Computed values

| Compound | System | Theory | Core-level Si 2p3/2 binding energy (from the vacuum level, calibrated to one measured line) [eV] | Core-level Si 2p3/2 binding-energy shift (relative to the substrate's own line) [eV] |
|---|---|---|---|---|
| dimerized Si(100) (2×1) fully covered by OH/H pairs, one per dimer, with the OH groups in line along one side of the row | surface Si atom (bonded to 4 Si; 2.8 Å below the surface's top heavy atom; one of 8 alike) | HSE06 ΔSCF on r2SCAN+rVV10 geometries | 103.60 | -0.08 |